DFT results

1T-platinum disulfide (+1.5% shear strain between [1-100] and [0001]) was studied in GFN1-xTB (tight binding), where its energy relative to the unstrained cell equals -59.20 meV/atom and its shear stress equals 1.731 GPa.